[PBEsol] YScIn2N4 (Cm), (010) face, d_slab = 8.3 Å: electron affinity = 3.8 eV